Task: estimate the ωB97X-D3(BJ) result for the protonolysis reaction Pt(CH3O)Cl(CO)2(g) + CH3OH(g) → Pt(CH3O)2(CO)2(g) + HCl(g).
Answer: Pt-O distance (new bond in the first product) 1.95 Å, Pt-O Mayer bond order (new bond in the first product) 0.74, Hirshfeld charge on the Pt in the first product 0.41 e, H-Cl distance (new bond in the second product) 1.28 Å and H-Cl Mayer bond order (new bond in the second product) 0.99

Q: What does r2SCAN+rVV10 give for SiH2(NEt2)2 adsorbed on fluorinated bixbyite In2O3(111), with 3.4 bridging F per nm² (coverage 0.56 per nm², intact) (remark: at best metastable, as a reacted form is lower in r2SCAN+rVV10; a bond of the surface opens)?
A: The deformation energy of the surface is 0.89 eV, the deformation energy of the adsorbate is 2.02 eV, the interaction energy of the deformed adsorbate and surface is -4.87 eV and the nonlocal dispersion term of the adsorption energy is -0.82 eV.

Task: estimate the RPBE//rev-vdW-DF2 result for the reaction SiCl4* → SiCl3* + Cl* on Ni-terminated δ-Ni2Si(100) (axes b < a < c) precovered with 5.7 CO per nm² (1.05 nm² cell) (remark: the layer rearranges into a higher form than its reference, and a lower one may exist; the reactant is unbound in this method, so this means little).
Answer: activation barrier from the adsorbed reactant 1.20 eV

Task: estimate the r2SCAN ΔSCF on r2SCAN+rVV10 geometries result for an O atom (in ClMoO2; bonded to Mo, and to W of the surface; one of 2 alike) of the adsorbed product of the step MoO2Cl2 → MoO2Cl* + Cl* on W(110) with half a monolayer of O adsorbed at three-fold hollows in a (2×1) pattern (adsorbed at a surface density of 0.88 × 10¹⁴ per cm²) (remark: not checked against measurements; the product may have lower forms).
Answer: core-level O 1s binding-energy shift (relative to O bonded to Mo in gaseous MoO2Cl2, after adding the adsorbate-free surface's work function) -3.29 eV, initial-state part of the O 1s shift (relative to O bonded to Mo in gaseous MoO2Cl2, after adding the adsorbate-free surface's work function) -0.26 eV and final-state (screening) part of the O 1s shift (relative to O bonded to Mo in gaseous MoO2Cl2, after adding the adsorbate-free surface's work function) -3.03 eV

Task: estimate the rev-vdW-DF2 result for Zr(CH3CH(CH2)CH3)I3 adsorbed on Al-terminated D023-ZrAl3(110).
Answer: shortest bond from adsorbate Zr to surface Al 2.91 Å, shortest bond from adsorbate Zr to surface Zr 3.02 Å, shortest bond from adsorbate C to surface Al 2.20 Å, shortest bond from adsorbate I to surface Al 2.74 Å, Zr-C bond length within the adsorbate 2.48 Å and Zr-H bond length within the adsorbate 2.21 Å

Q: What does HSE06 on r2SCAN geometries give for a Ga atom (bonded to 6 O; to 5 O without the defect; 3.67 Å from the defect) at an O vacancy with one H 2.4 Å away (charge -1; as H on metal; the missing O was bonded to 3 Ga; the metals nearest to the vacant site are Ga at 1.4 Å, Zn at 2.0 Å, Ga at 2.3 Å, Zn at 3.0 Å and Ga at 3.2 Å) in amorphous In-Ga-Zn oxide (In:Ga:Zn = 1:2:1) (remark: such values missed their lab check; a learned potential made the glass; metals trap two of the electrons, and in HSE06 such forms are almost never as stable as charge +1)?
A: The quadrupole coupling C_Q of ⁷¹Ga is 16.5 MHz.

Task: estimate the rev-vdW-DF2 result for an ordered monolayer of the carboxylic acid C13H23F3O2 (R-COOH → RCOO* + ½ H2, R = 12,12,12-trifluorododecyl) on clean Rh(111) single-crystal surface (Γ = 3.22 molecules nm⁻², 1/cell) (remark: this kind of calculation missed its lab check).
Answer: monolayer thickness (from the uncoated surface's top atom to the molecules', not counting H) 13.2 Å

Q: What does HSE give for Ag_Sn in rutile SnO2 (overall spin moment 0 μB when the defect charge is +1, 1 μB when it is 0)?
A: The mass-weighted displacement ΔQ between the charge states (+1/0) is 1.55 amu^½ Å and the largest displacement of an atom between the charge states (+1/0) is 0.16 Å.